DFT results

| Formula | Method | Remark | Migration energy of the Sb–vacancy pair on Rh sites along [1-10] [eV] | Migration energy of the Sb–vacancy pair on Rh sites along [33-2] [eV] |
|---|---|---|---|---|
| Sb diffusion along the Σ11 [1-10] symmetric tilt boundary with a (113) boundary plane in fcc Rh | r2SCAN meta-GGA | this method missed its lab check | 1.21 | 2.05 |